Al1 H6 O12 U3 in R-3; PBEsol+U; IR intensity of the strongest mode: 5732 km/mol per formula unit; volume-normalized sum of all IR mode intensities: 100.24 km/mol per Å³; strongest IR peak intensity normalized to the sum of all IR intensities: 23 %; frequency of the highest optical mode at q = 0 neglecting LO–TO splitting: 3304 cm^-1
Ca2 Cl1 P1 in R-3m; r2SCAN+rVV10; theoretical density: 2.43 g/cm3; energy relative to the most stable decomposition products: 17 meV per atom; atomization energy per atom: 4.28 eV per atom
ScAlSi in Cmcm; r²SCAN; bulk modulus B: 90 GPa
Al1 Nb1 in Fd-3m; PBE; volume: 17 Å³/atom
Cs1 I5 Pt1 Sr3 in Pmmm; rev-vdW-DF2; volume: 45 Å³/atom
F1 K3 Te1 in Pm-3m; r2SCAN with spin-orbit coupling; valley splitting Δv of the valence band edge at the r²SCAN level: 0.000 meV
Ni1 S4 Ti1 Zr1 in Cm; r2SCAN+rVV10; calculated VBM–CBM gap: 0.0 eV
CaCoSi2O6 in C2/c; r2SCAN+U; net spin moment: 0.0 μ_B/atom